Q: What does harmonic transition-state theory on RPBE//rev-vdW-DF2 give for the elementary step HCOOH* ⟶ COOH* + H* on an Ir(211) surface precovered with hexafluoroacetylacetonate at 1.6 nm⁻² (1.82 nm² cell, hfac: hexafluoroacetylacetonate) (remark: the barrier may be too high, as the path starts above the reactants' lowest state; the path may rise further; any barrier to entering the layer is left out; only an estimate, as no saddle converged)?
A: The log₁₀ of the reaction probability per gas-surface collision at 300 °C, without blocking by the layer is -4.8.

Task: estimate the harmonic transition-state theory on optB88-vdW//rev-vdW-DF2 result for decomposition of adsorbed (CH3)2NNH2 to adsorbed N(CH3)2 and adsorbed NH2 on Mo(110) with 8.0 preadsorbed Cl atoms per nm² (1.12 nm² cell) (remark: the same calculation in rev-vdW-DF2 missed its lab check on clean surfaces' barriers; the barrier may be too high, as the path starts above the reactants' lowest state; the layer rearranges into a higher form than its reference, and a lower one may exist; may be too fast, as any rise to the separated fragments isn't counted).
Answer: log₁₀ of the reaction probability per gas-surface collision at 300 °C, without blocking by the layer -8.2

Q: What does harmonic transition-state theory on RPBE//rev-vdW-DF2 give for the reaction N2H4* → 2 NH2* on Rh(111) precovered with 3.0 PF3 per nm² (1.01 nm² cell) (remark: any barrier to entering the layer is left out)?
A: The log₁₀ of the reaction probability per gas-surface collision at 300 °C, without blocking by the layer is -1.5.

Task: estimate the harmonic transition-state theory on r²SCAN+rVV10//rev-vdW-DF2 result for the fragmentation of surface-bound Co(CH2CHCH2)(CO)3 into Co(CH2CHCH2)(CO)2 and CO adsorbates on Si-terminated CoSi2(111) after preadsorption of 8.1 × 10¹⁴ H atoms/cm² (1.49 nm² cell) (remark: the same calculation in rev-vdW-DF2 missed its lab check on clean surfaces' barriers; the layer has a lower arrangement that the search missed; any barrier to entering the layer is left out; may be too fast, as any rise to the separated fragments isn't counted).
Answer: log₁₀ of the reaction probability per gas-surface collision at 300 °C, without blocking by the layer 0.0

Q: What does harmonic transition-state theory on r²SCAN+rVV10//rev-vdW-DF2 give for CH3CH(CH3)OH* dissociation to CH3C(CH3)OH* and H* on Ru(0001) with 1.9 preadsorbed methylcyclopentadienyl groups per nm² (1.59 nm² cell) (remark: the same calculation in rev-vdW-DF2 missed its lab check on clean surfaces' barriers; any barrier to entering the layer is left out; may be too fast, as any rise to the separated fragments isn't counted)?
A: The log₁₀ of the reaction probability per gas-surface collision at 300 °C, without blocking by the layer is -3.2.

Q: What does harmonic transition-state theory on r²SCAN+rVV10//rev-vdW-DF2 give for the elementary step Ti(C6H6)2* → Ti(C6H6)* + C6H6* on the Si-terminated C54-TiSi2(111) slab bearing 8.8 Cl per nm² (1.82 nm² cell) (remark: the same calculation in rev-vdW-DF2 missed its lab check on clean surfaces' barriers; the layer has a lower arrangement that the search missed; the barrier may be far too high, as the path may not begin at the reactant's lowest pose; the surface itself rearranges; the layer rearranges into a higher form than its reference, and a lower one may exist; may include a further rebuilding of the surface; any barrier to entering the layer is left out; DFT didn't follow the whole path; may be too fast, as any rise to the separated fragments isn't counted)?
A: The log₁₀ of the reaction probability per gas-surface collision at 300 °C, without blocking by the layer is 0.0.